We ran rev-vdW-DF2//r2SCAN+rVV10 on the removal of one surface atom as Ta(g) on initially clean cubic TaN(100) after adsorption of 10.4 O atoms per nm² (cell area 0.77 nm²) (remark: not checked against measurements; a lower structure may exist; a rebuilt layer, which a real surface needn't reach; an upper bound; r2SCAN+rVV10's magnetism here may be an artefact; the slab may be too thin; the starting surface has a lower form) and found that its ΔE_removal at the most favorable site found, with any ligands drawn from the surface is 10.18 eV.
We ran HSE06 at r2SCAN's lattice on the (Hf_Y–Si_Y) defect complex in cubic yttria [Ia-3] (charge -1, C1 symmetry, local vibrational mode: the highest of 2 found about its light atoms, mainly a stretch of O-Si) (remark: its lab check passed, but had no case like this) and found that its wave number within the harmonic approximation is 764 cm-1.
We ran hybrid DFT (HSE06) on the (Be_C–N_C) defect complex in carbon [Fd-3m] (most stable configuration of each charge state) and found that its Fermi level above E_V at which the stable charge state changes between +1 and 0, for a hydrostatic volume change of -1.5% is 0.154 eV, its Fermi level above E_V at which the stable charge state changes between +1 and 0, for a hydrostatic volume change of +1.5% is 0.182 eV, its (+1/0) charge transition level above the VBM at -1% strain under uniaxial stress along [110], most favorable defect orientation is 0.084 eV and its (+1/0) charge transition level above the VBM at +1% strain under uniaxial stress along [110], most favorable defect orientation is 0.107 eV.
We ran DD-r2SCAN on a Sc_Al center in rhombohedral perovskite LAO (spin magnetic moments of 1 and 0 μB in charge states +1 and 0, respectively) and found that its (+/0) donor level above the valence band is 0.54 eV and its (+/0) donor level below the conduction band is 5.70 eV.
When CHCHCHCHCH* → CHCHCHCHC* + H* on Al/Ru-terminated RuAl(110) is calculated with rev-vdW-DF2 (remark: not checked against measurements), the ΔE_r (each adsorbed species calculated separately) is -0.55 eV.
When the O atom (of those within 4 Å) whose 1s level changes most at an O vacancy (charge 0) in amorphous oxide of In and Ga in the atomic ratio 2:1 is calculated with r2SCAN ΔSCF (remark: not checked against measurements; a learned potential made the glass; some sites may ionize in a larger cell; some sites aren't minima in HSE06; some sites include a lasting rearrangement of the glass), the chemical shift of the O 1s binding energy with respect to its average in the defect-free film, averaged over the 8 O atoms bound to 3 In and 1 Ga is 0.19 eV, the average O 1s binding energy shift of the 3 O atoms coordinated by 4 In, with respect to the O average in the defect-free film is 0.01 eV and the chemical shift of the O 1s binding energy with respect to its average in the defect-free film, averaged over the 5 O atoms bound to 1 In and 2 Ga is 0.31 eV.
When the step in which adsorbed CHCHCCHCHCHCCH and adsorbed O react to give adsorbed CHCHCCHCHCHCC and adsorbed OH on Rh(100) is calculated with harmonic transition-state theory on rev-vdW-DF2 (remark: this method missed its lab check on barriers), the log10 of the forward rate coefficient in s⁻¹ per surface site at 200 °C, for unit coverages of the reactants is 0.7, the log10 of the forward rate coefficient in s⁻¹ per surface site at 300 °C, for unit coverages of the reactants is 2.8, the log10 of the forward rate coefficient in s⁻¹ per surface site at 400 °C, for unit coverages of the reactants is 4.3 and the log10 of the reverse rate constant in s⁻¹ at 300 °C, per site at unit coverages is 4.6.
When 2H-MoSe2 (P63/mmc) substitutionally doped with sulfur to 6.7×10²⁰ cm⁻³ (2.08% of the selenium sites) (layered bulk, periodic dopants (q = 0), undoped r2SCAN+rVV10 cell, w/o SOC) is calculated with HSE06 on r2SCAN+rVV10 geometries (remark: not checked against measurements), the number of free carriers per dopant atom in the host bands is 0.00, the calculated bandgap of the undoped material is 1.388 eV and the calculated E_g between filled and empty bands (doped supercell, sampled k-points) is 1.391 eV.